First-principles data

AlN, substitutional cadmium on the aluminum site, Q = +1, S = 1, ~C1 by HSE06 -> spin population summed over all Al atoms -0.01 electrons, spin population summed over all Cd atoms 0.10 electrons, spin population summed over all N atoms 1.91 electrons
α-Al2O3, substitutional rhodium on the aluminum site, Q = -2, S = 1, ~C3 by DD-PBE0 on HSE06 geometries -> spin population summed over all Al atoms 0.00 electrons, spin population summed over all O atoms 0.35 electrons, spin population summed over all Rh atoms 1.65 electrons
monoclinic HfO2 (P21/c), Al on Hf's site next to S on O's site, charge 0, spin 1/2, on the O site with 3 Hf at a mean 2.08 Å, about C1 symmetry by r²SCAN on HSE06 geometries (remark: this charge is never the stable one) -> spin population summed over all Al atoms 0.00 electrons, spin population summed over all Hf atoms 0.05 electrons, spin population summed over all O atoms 0.49 electrons, spin population summed over all S atoms 0.46 electrons